Computed values

At the scalar-relativistic r²SCAN level, a two-atom system of uncharged C and S in free space (lowest electronic state found, spin-unrestricted) shows an expectation value of S² (0.35 Å apart) of 2.00, an expectation value of S² (0.4 Å apart) of 2.00, an expectation value of S² (0.45 Å apart) of 2.00, an expectation value of S² (0.5 Å apart) of 2.00, an expectation value of S² (0.6 Å apart) of 2.01 and an expectation value of S² (0.7 Å apart) of 2.01.

According to PBEsol on HSE06 geometries, a Mg_Zr center in monoclinic zirconium dioxide (charge -1, spin 1/2, about C1 symmetry, nucleus: Zr with 7 O at 2.03 to 2.25 Å, 2.2 Å from the atom with the most spin) (remark: this charge is never the stable one; the isotropic part is numerically unsure by about 3 MHz; the isotropic part lacks core polarization) has an isotropic ⁹¹Zr hyperfine coupling a of 8.54 MHz.

According to DFT-r2SCAN, InP (F-43m) with Ge on 3.7% of the P sites (7.3×10²⁰ cm⁻³) (periodic array of neutral dopants, at the undoped r2SCAN+rVV10 lattice, no spin-orbit coupling) (remark: not checked against measurements; one dopant per cell can't show mixed charge states) has a number of free holes per dopant of 1.

At the rev-vdW-DF2 level, the reaction Cu(acac)2(g) + 2 [AlCl3]2(g) + 4 H2(g) → CuAl2(s) + 2 Al(acac)Cl2(g) + 8 HCl(g) (acac: acetylacetonate) (remark: this method missed its lab check, putting depositions too far uphill) shows an electronic reaction energy of 4.37 eV, a reaction free energy with each gas at 1 bar (200 °C) of 2.24 eV, a reaction free energy with each gas at 1 bar (300 °C) of 1.80 eV and a reaction free energy with each gas at 1 bar (400 °C) of 1.37 eV.

At the RPBE//rev-vdW-DF2 level, the dissociation step *CCHC(C)O → *CHC + *CCO on the (101̄1) facet of Ru (remark: not checked against measurements) shows a reaction energy (each species adsorbed separately) of -0.38 eV.

At the detailed balance with unit sticking on rev-vdW-DF2 level, CH₃C(CH₂)NCCH₂ on Si-terminated NiSi₂(111) (remark: this method missed its lab check on binding energies) shows a log10 of the desorption rate constant in s⁻¹ (200 °C) of -5.4, a log10 of the desorption rate constant in s⁻¹ (300 °C) of -1.0 and a log10 of the desorption rate constant in s⁻¹ (400 °C) of 2.0.

At the DFT-r2SCAN level, a C3≡Si• dangling bond near the SiO₂/4H-SiC polar-face interfaces, model 2 (0.8 Å into the 4H-SiC from interface 1, the Si face, (0001), of 4H-SiC against SiO2) (remark: one site in one model; the same calculation in HSE06 failed its lab check) shows a transition level above valence band of 4H-SiC (+1/0) of 1.27 eV and a transition level above valence band of 4H-SiC (0/-1) of 2.52 eV.

At the DFT-r2SCAN level, In_Cu at the (111) intrinsic stacking fault in copper in Fm3̄m (remark: not checked against measurements) shows a segregation energy (on the site nearest the fault plane, negative if bound) of -0.068 eV.

At the HSE06 on r²SCAN geometries level, an In atom (bonded to 5 O at 2.03 to 2.38 Å) in low-density a-InGaZnO₄ model with ρ = 4.75 g·cm⁻³ (defect-free, quenched sample 4) (remark: such values missed their lab check, which had only other elements; a learned potential made the glass) shows a quadrupole coupling C_Q of ¹¹⁵In of 246 MHz.

According to optB88-vdW//rev-vdW-DF2, the decomposition RhH* ⟶ Rh* + H* over Al/Rh-terminated RhAl(110) (remark: the same calculation in rev-vdW-DF2 missed its lab check) has an activation barrier from the adsorbed reactant of 0.15 eV.

According to HSE06-D3(BJ)//r²SCAN+rVV10, the ligand transfer F* + AlH(CH3)2 → H* + AlF(CH3)2, which hands H to a top Hf atom (originally bonded to 5 F and 3 O) on fluorinated monoclinic HfO2(-111), with 18.3 F per nm² (1.31 nm² cell) (remark: r2SCAN+rVV10 missed its lab check on barriers; a lower path may exist; other bonds change too; the starting site has a lower form; the surface is metastable, as it has a lower form) has an activation barrier (from the adsorbed state) of 1.08 eV, a transition-state energy (relative to the separated reactants) of -0.80 eV, a reverse barrier (from the adsorbed products) of 1.78 eV and an overall barrier (largest rise from any state to a later one, desorption included) of 2.41 eV.

According to r²SCAN+rVV10, the reaction N-H* + SiH3(NSi2H6) → N-SiH3* + disilazane (first ligand exchange) on NH₂/NH-terminated β-Si₃N₄(0001) (6.0 NH₂ nm⁻², 6.0 NH nm⁻²) (1.50 nm² cell) has a H-N distance at the transition state (a bond that the reaction forms) of 1.74 Å, a Si-N distance at the transition state (a bond that the reaction forms) of 1.82 Å, a N-H distance at the transition state (a bond that the reaction breaks) of 1.07 Å, a Si-N distance at the transition state (a bond that the reaction breaks) of 2.52 Å and a lower bound on the transition state's imaginary frequency of 149 cm-1.